DFT results

Al2O3/GaN(0001) stack, N atom (bonded to 1 H at 1.01 Å and 3 Ga at 1.94 to 2.02 Å; bonded to the added H; 1.5 Å into the GaN from the interface at the Ga face (0001) of GaN) at interstitial H (charge +1; 1.3 Å into the GaN from the interface at the Ga face (0001) of GaN) in a stack by HSE06 ΔSCF (remark: atoms' shifts narrowly missed their lab check; one small model of the interface; the glass has partly ordered) -> N 1s binding energy shift referenced to the average in the interior of defect-free GaN 1.35 eV
polar orthorhombic (Pca21) Hf0.5Zr0.5O2 with La on 12.5% of the cation sites and compensating vacancies on 3.12% of the O sites, (001) film at 0% biaxial strain, one quasi-random Hf14Zr14La4O62 cell, uniform polarization reversal with oxygen crossing the cation planes, through Pbcm by PBEsol (remark: the same calculation in r2SCAN+rVV10 missed its lab check; includes an atom's hop to another site; real films switch at far lower fields) -> E_c,int from the path's maximum slope, forward direction 17.9 MV/cm, backward intrinsic coercive field (maximum-slope estimate from the switching path) 30.7 MV/cm
α-gallium nitride, pair made of a Be-on-Ga substitution and a Ca-on-Ga substitution, total magnetic moment 1 μB for q = +1 and 0 μB for q = 0 by r2SCAN (remark: one charge would lose its carrier to a band) -> generalized coordinate change ΔQ, charge states +1/0 1.88 amu^½ Å, largest atomic displacement between the +1 and 0 charge states 0.17 Å
Ta4N5 (I4/m), H trapped at a vacancy of Ta by r2SCAN (remark: not checked against measurements) -> log10 of the vacancy-to-host-atom ratio at which half of the hydrogen is trapped at 100 °C -16.2, log10 of the vacancy-to-host-atom ratio at which half of the hydrogen is trapped at 400 °C -9.2, log10 of the vacancy-to-host-atom ratio at which half of the hydrogen is trapped at 800 °C -6.0
monoclinic hafnium oxide (P2_1/c, no. 14), pair made of a C-on-O substitution and a Sn-on-Hf substitution, charge +1, spin 1/2, on the O site with 3 Hf at a mean 2.08 Å, about C1 symmetry, nucleus: Hf with 6 O at 2.04 to 2.17 Å and 1 C at 2.33 Å, 2.33 Å from the atom with the most spin by PBEsol on HSE06 geometries (remark: this charge is never the stable one) -> net unpaired spin inside the atomic Voronoi polyhedron 0.083 electrons
the aqueous cleavage of the Si-H bond of Si(OH)3-H by water (helped by H3PO4), 3 further explicit waters, etchant at 1 mol/L, associative path by ωB97M-V/C-PCM//B3LYP-D4 (remark: this method missed its lab check) -> ΔG(separated reactants → reactant complex) at 25 °C 16.6 kJ mol⁻¹, Gibbs free energy of the intermediate (adduct) relative to the separated reactants at 25 °C 61.9 kJ mol⁻¹, TS2 free energy referenced to the infinitely separated reactants (Si–H bond rupture and 4-fold H transfer, 25 °C) 109.4 kJ mol⁻¹, Gibbs free energy of the product complex relative to the separated reactants at 25 °C -51.4 kJ mol⁻¹
SiO2(101) (α-cristobalite, single SiOH: 4.9 nm⁻²), Se atom (in C5H14OSbSeSi; bonded to Si and Sb) of the adsorbed product of the step O-Sb(OEt)2* + Se(SiMe3)2 → O-Sb(OEt)(Se(SiMe3))* + SiMe3(OEt) (earlier: Sb(OEt)3 binds at O-H and loses OEt as EtOH), θ = 0.61 nm⁻² by HSE06 ΔSCF on r2SCAN+rVV10 geometries (remark: not checked against measurements; the product may have lower forms; less sure, as electrons probably drifted into a level that the hole pulls down) -> core-level Se 3d5/2 binding-energy shift (relative to Se bonded to 2 Si in gaseous Se(SiMe3)2) 0.00 eV
hydroxylated monoclinic ZrO2(-111), with 4.5 bridging OH per nm², reaction O-H* + Zr(OMe)4 → O-Zr(OMe)3* + MeOH (first ligand exchange), 1.33 nm² cell by r2SCAN+rVV10 (remark: not checked against measurements) -> final-state energy with the by-product desorbed, referenced to the isolated reactants -2.81 eV, ΔE (separated reactants → adsorbed products, before desorption) -3.49 eV, desorption energy of the gaseous byproduct 0.67 eV
interstitial H in amorphous In-Ga-Zn oxide (In:Ga:Zn = 3:1:1), 168-atom sample no. 6, Fermi level at the conduction band minimum, against ½H2 by r2SCAN (remark: a learned potential made the glass; the activation energy is too high, to judge by measurements) -> formation plus migration energy for long-range diffusion, from the lowest-energy site, charge state +1 -0.05 eV
outward diffusion of B at the Mo(111) surface, 1.9 B atoms/nm², from its most stable site 2.15 to 4.3 Å deep to that up to 2.15 Å deep by RPBE + harmonic transition-state theory on rescaled rev-vdW-DF2 geometries and vibrations (remark: not checked against measurements) -> base-10 logarithm of the rate constant in s⁻¹ at 200 °C -2.6, base-10 logarithm of the rate constant in s⁻¹ at 300 °C 0.1, base-10 logarithm of the rate constant in s⁻¹ at 400 °C 2.1
Si–N bond cleavage by aqueous NH2O⁻ in the silicon nitride cluster model SiF3-N(SiH3)2, 3 extra explicit H2O, [etchant] = 1 M, associative pathway by LC-ωPBE-D3(BJ)/SMD//B3LYP-D4 (remark: this method missed its lab check; ωB97M-V's Si-N barriers are far below those from measured etch rates) -> Gibbs energy of activation at 25 °C taken as the largest increase from the reactants or any preceding minimum 46.3 kJ mol⁻¹, lg(k/s⁻¹) per bond from Eyring theory at 25 °C and c(etchant) = 1 mol/L 4.7
N2H4* → 2 NH2* on Ru(10-15) with 1.8 EtCp/nm² preadsorbed, cell cross-section 1.69 nm^2 by r2SCAN+rVV10//rev-vdW-DF2 (remark: the same calculation in rev-vdW-DF2 missed its lab check on clean surfaces' barriers; any barrier to entering the layer is left out) -> transition-state energy referenced to the vapor-phase reactant -1.35 eV
zirconium carbide (Fm-3m, no. 225), Hf-on-Zr substitution by PBEsol on r2SCAN geometries (remark: not checked against measurements) -> heat of solution of hafnium (references: bulk Hf and bulk Zr) -0.12 eV
Al(C2H5)3 adsorbed on the mixed aluminum/cobalt-terminated (110) face of CoAl already covered with 4.4 C2H5 species per square nanometer, cell cross-section 0.91 nm^2 by r2SCAN+rVV10//rev-vdW-DF2 (remark: the same calculation in rev-vdW-DF2 missed its lab check on clean surfaces; an adsorbed state may be short-lived; it may split as it lands; the slab's lower magnetic state isn't used) -> E_ad (negative = bound) -0.72 eV
bare Cu(111), Cl atom (bonded to 3 Cu of the surface) of reacted WO2Cl2 (split into ClO2W (on Cu) and Cl (on Cu)), coverage 1.14 per nm² by PBEsol ΔSCF on r2SCAN+rVV10 geometries (remark: its lab check passed, but had no case like this; other products may be lower) -> Cl 2p3/2 core-level binding energy (CLBE, Fermi-level reference, aligned to one measured peak) 198.37 eV
zinc blende silicon carbide, Ni-on-Si substitution, 3C polytype, charge 0, spin 1, about Cs symmetry, nucleus: C with 3 Si at 1.86 to 1.87 Å and 1 Ni at 1.96 Å, 1.96 Å from the atom with the most spin, mean of 2 alike by HSE06 -> isotropic ¹³C hyperfine coupling constant 27.2 MHz, axial component b of the carbon-13 hyperfine tensor (A∥ = a + 2b) 10.2 MHz, net unpaired spin inside the atomic Voronoi polyhedron 0.219 electrons, atomic s spin population ρ_s (PAW sphere) 0.011 electrons, site-projected net spin of p character (PAW sphere) 0.110 electrons
Ti2CN (I4_1/amd, no. 141), Zr diffusion by exchange with a vacancy, ordered alloy, substitutional on the Ti site, paired with a Ti vacancy by r2SCAN (remark: not checked against measurements; activation energies built on it missed their lab check) -> diffusion barrier along [100] 4.67 eV, upper bound on the barrier to 3D long-range migration, E_m 5.02 eV, E_saddle,max (solute hops) − E_min (solute–vacancy pair) 4.25 eV
hydroxyl-covered (0001) face of alpha-Al2O3 bearing 15.3 bridged OH groups per square nanometre, surface O atom (bonded to 2 Al, and to Ni of the adsorbate; accepting an H bond from O; 0.1 Å below the adsorbate-free surface's top heavy atom) beside the adsorbed product of the step O-H* + NiCp2 → O-Ni(C5H5)* + CpH, θ = 0.73 nm⁻² by r2SCAN on r2SCAN+rVV10 geometries (remark: the product may have lower forms) -> ground-state QTAIM charge of O -1.50 e, O Bader charge (core-hole state, incl. hole charge) -0.88 e
the reaction Ni(tmeda)Cl2* → Ni(CH3N(CH3)CH2CHN(CH3)CH3)Cl2* + H* on Al/Ni-terminated NiAl(110) precovered with 5.5 C2H5 per nm², 1.64 nm² cell, tmeda: tetramethylethylenediamine by rev-vdW-DF2 (remark: this method missed its lab check on clean surfaces' barriers; the layer has a lower arrangement that the search missed; the layer rearranges into a higher form than its reference, and a lower one may exist; the search may have missed a lower arrangement of the layer; the barrier may be too low, as DFT didn't follow the whole path; only an estimate, as no saddle converged) -> activation energy from the adsorbed reactant 2.58 eV, transition-state energy referenced to the vapor-phase reactant 1.60 eV, change in transition-state energy from the clean surface, with both energies relative to the gas 1.05 eV
O vacancy in the interfacial region of orthorhombic HfO2(100) on amorphous SiO2, 4.6 Å deep in the a-SiO2 layer measured from interface 2, bonded to 2 Si by TASK (remark: one site in one model; not converged with the cell's size; the same calculation in HSE06 missed its lab check) -> (+2/0) charge transition level above the VBM of orthorhombic HfO2 1.55 eV
zinc blende GeSi, Ag-on-Ge substitution, ordered approximant, net defect charge -1 e by HSE06 (partly with r2SCAN force constants) + T-matrix (remark: not checked against measurements; rough, as its electronic state depends on the k-points; the real, disordered material conducts heat much less well; the force constants are rough) -> lowest resonant phonon-scattering frequency, sharp or broad, from the scattering phase shifts 1.7 THz
unpassivated (110) face of rutile-structured SnO2, ordered monolayer of the thiol C6H6S (R-SH → RS* + H*, R = phenyl, H* on a surface anion), surface density 3.11 molecules per nm², 2 in each cell by optB88-vdW on rev-vdW-DF2 geometries (remark: not checked against measurements; sensitive to the slab's thickness) -> SAM formation energy per molecule vs the unfunctionalized surface and gas-phase precursor (negative if exothermic) -2.19 eV
GaAs (F-43m) with Sn on 3.12% of the As sites (6.9×10²⁰ cm⁻³), periodic array of neutral dopants, at the undoped r2SCAN lattice, no spin-orbit coupling by TASK on r2SCAN geometries (remark: the same calculation in HSE06 missed its lab check) -> theoretical host band gap change from the same number of free holes alone (jellium countercharge, no dopant atoms) 0.009 eV, optical bandgap increase of the undoped host with as many holes in a homogeneous neutralizing background 0.429 eV, hole optical effective mass (undoped host, same hole concentration, jellium background) 0.402 m₀, unscreened free-carrier plasma energy of the dopant-free host under p-type jellium doping to the same carrier concentration 1.54 eV
SiH3N(CH3)2* → N(CH3)2* + SiH3* on Si-terminated TaSi2(10-12) with 11.8 preadsorbed Si atoms/nm², cell cross-section 1.53 nm^2 by optB88-vdW//rev-vdW-DF2 (remark: the same calculation in rev-vdW-DF2 missed its lab check on clean surfaces' barriers; it binds differently on the clean surface) -> change in transition-state energy from the clean surface, with both energies relative to the gas 0.62 eV